DFT results

Mg2Te3Zn (Cmc2_1) was studied in r²SCAN+rVV10, where its formation energy from the elements equals -0.9 eV/atom. Within r²SCANh, Al7AsCu16In8S16Se16 (P1) is found to have a formation energy from the elements of -0.7 eV/atom. dizirconium carbide (R-3m) was studied in r2SCAN, where its formation energy from the elements equals -0.7 eV/atom. Within r2SCAN, ZnTeO4 (P2/c) is found to have a formation energy from the elements of -1.3 eV/atom. Within r2SCAN, MgZn4Zr3 (I4/mmm) is found to have a formation energy from the elements of -0.3 eV/atom. Within r2SCAN, Ta3Al2C (P4132) is found to have a formation energy from the elements of -0.5 eV/atom. In3Te4 (P-3m1) was studied in r²SCAN+rVV10, where its formation energy from the elements equals -0.3 eV/atom. Co8Sn (I4/mmm) was studied in r2SCAN, where its formation energy from the elements equals 0.1 eV/atom. Al7O24SbY8 (P-1) was studied in r²SCAN0, where its formation energy from the elements equals -3.5 eV/atom. Within r²SCAN+rVV10, Ga3Se4 (P-43m) is found to have a formation energy from the elements of -0.5 eV/atom. Within r²SCAN+rVV10, Au2In2Se3Te (C2) is found to have a formation energy from the elements of -0.3 eV/atom. Within r²SCAN+rVV10, C2SO4F4 (P21/c) is found to have a formation energy from the elements of -1.5 eV/atom. Within r2SCAN, La2IrGa (Amm2) is found to have a formation energy from the elements of -0.7 eV/atom. copper metavanadate (P-1) was studied in r2SCAN, where its formation energy from the elements equals -2.1 eV/atom. Within r²SCAN+rVV10, hcp hafnium is found to have a formation energy from the elements of 0.0 eV/atom. Within r²SCAN+rVV10, Bi3CeSe6 (P2_1/m) is found to have a formation energy from the elements of -0.8 eV/atom. Within r2SCAN, olivine cadmium orthogermanate is found to have a formation energy from the elements of -1.6 eV/atom. Gd2Os (Fm-3m) was studied in r²SCAN+rVV10, where its formation energy from the elements equals -0.1 eV/atom. CaO4Rh2 (Pnma) was studied in HSE06, where its formation energy from the elements equals -1.6 eV/atom. Within HSE06, CdGe2MgP4 (I-4) is found to have a formation energy from the elements of -0.3 eV/atom. AsCsEuSe3 (P2_1/c) was studied in r²SCAN+rVV10, where its formation energy from the elements equals -1.3 eV/atom. Ag2SiTe3 (Imm2) was studied in r²SCAN+rVV10, where its formation energy from the elements equals 0.0 eV/atom. eta-Hf3N2 was studied in r²SCAN+rVV10, where its formation energy from the elements equals -1.7 eV/atom. perovskite CaNbO3 was studied in HSE06, where its formation energy from the elements equals -2.9 eV/atom. Within r2SCAN, distrontium cuprate (Immm) is found to have a formation energy from the elements of -2.3 eV/atom. Within r2SCAN, Cs2PbO3 (Cmcm) is found to have a formation energy from the elements of -1.4 eV/atom. potassium digermanate (Cc) was studied in r²SCAN+rVV10, where its formation energy from the elements equals -2.0 eV/atom. antimony pentafluoride (C2/c) was studied in rev-vdW-DF2, where its formation energy from the elements equals -2.2 eV/atom. Within HSE06, strontium orthostannate (P4_2/ncm) is found to have a formation energy from the elements of -2.4 eV/atom. Ga2KPS6 (P1) was studied in HSE06, where its formation energy from the elements equals -0.8 eV/atom. Within r2SCAN, Ba6Ga7O16 (I-43d) is found to have a formation energy from the elements of -2.5 eV/atom. Within r2SCAN, Ag16B8Ga6PoS32Zn (I-4) is found to have a formation energy from the elements of -0.4 eV/atom.